First-principles data

We ran r2SCAN ΔSCF on a Zn atom (neighbours O at 2.00, 2.01, 2.07, 2.11 and 2.12 Å; nearest metal Zn at 3.08 Å) in amorphous InGaZnO4 (cooled at 3 K/ps) (defect-free, quenched sample 1) (remark: not checked against measurements; a learned potential made the glass) and found that its zinc 2p core-level binding energy minus its mean value in the film without defects is -0.12 eV.